First-principles data

r2SCAN+rVV10 predicts that monoclinic K₂LiIn₃I₆ [C2/m, No. 12] has a quadrupole coupling size (Li) of 0.056 MHz and a highest NQR line (Li) of 0.028 MHz.
r2SCAN+U gives trigonal BiUVO₆ [P3̄1c, No. 163] a quadrupole coupling size (V) of 9.08 MHz, a highest NQR line (V) of 1.95 MHz, a field gradient Vzz (O) of -3.57 ×10²¹ V/m², a field gradient's asymmetry (O) of 0.74, a quadrupole coupling size (O) of 2.21 MHz and a highest NQR line (O) of 0.610 MHz.